First-principles data

Crystal, Symmetry, Case, lab value, Method, Remark, Result
In2Ga2N3Sb, Pm, -, -, PBE+D3(BJ), -, DOS within ~0.2 eV of E_F 0.146 states/eV per atom
manganese(II) telluride, P63/mmc, -, "MnTe (NiAs type, P63/mmc): formation enthalpy -111.3 kJ/mol", PET-OMat-S (machine-learned potential), not the ground state, formation energy per atom -0.09 eV/atom
bismuth oxysulfide, I4/mmm, -, -, PBEsol, without LO-TO splitting, highest Γ-point phonon frequency 455 cm-1
Al3PAsSb, Imm2, -, -, PBEsol, doubtful, m_e* 0.33 m_e
HfZrVN3, P3m1, -2.4% biaxial strain in the (0001) plane, -, WC, doubtful, DOS within ~0.2 eV of E_F 0.471 states/eV per atom
Sc2InGaSe6, R3, -, -, PBE, -, formation energy per atom -1.00 eV/atom
ordered Sn0.375Ge0.625, P-43m, -, -, SCAN, -, DOS within ~0.2 eV of E_F 0.043 states/eV per atom
TaPtTe4, P2/m, -, -, rev-vdW-DF2, -, formation energy per atom -0.18 eV/atom
WMoSTe3, P3m1, -2% biaxial strain in the (0001) plane, -, rev-vdW-DF2, -, lowest zone-center optical phonon frequency (negative if imaginary) 27.31 cm-1
AlB2P3, Cmcm, -, -, LDA, doubtful: it includes the strain energy of another functional's geometry, formation energy per atom 0.14 eV/atom
ordered In0.5Al0.5N, P3m1, -, "In0.5Al0.5N (alloy, wurtzite, P63mc): optical gap 2.56 eV (film, sputtered on sapphire, degenerate n-type 10^20-10^21 cm-3, Burstein-Moss shifted)", HSE06, -, calculated energy gap 1.56 eV
InGa2B2As5, I-4m2, -, -, PBEsol, -, lowest zone-center optical phonon frequency (negative if imaginary) 46.68 cm-1